Computed values

formula; functional; result
(CH3)3Si–N(CC(F)(F)F)CC(F)(F)F at T = 220 °C; B3LYP-D3(BJ); "saddle energy on oxide 0.88 eV; reaction energy on oxide -0.76 eV"
methoxytrimethylsilane at 350 °C; B3LYP-D3(BJ); "saddle energy on oxide 1.00 eV; reaction energy on oxide -0.32 eV"
B(CF3)Cl2, 100 °C; B3LYP-D3(BJ); "saddle energy on oxide 0.10 eV; reaction energy on oxide -0.77 eV"
methyltris(dimethylamino)silane (260 °C); PBE-D3; "saddle energy on oxide 0.34 eV; reaction energy on oxide -0.74 eV; log10 of the selectivity for oxide 7.53"